Q: What does PBEsol on r2SCAN+rVV10 geometries give for rutile TiO2 with 2 Zn for Ti and 4 Ta for Ti in 12 formula units (lowest arrangement found, stress-free, space group Cmmm, the ideal rutile cell's axes a ≤ b) (remark: not checked against measurements)?
A: The mean Born effective charge of Zn along a is 2.49 e, the mean Born effective charge of Zn along b is 2.49 e, the mean Born effective charge of Zn along c is 2.87 e, the mean Born effective charge of O along a is -2.98 e, the mean Born effective charge of O along b is -2.98 e and the mean Born effective charge of O along c is -3.25 e.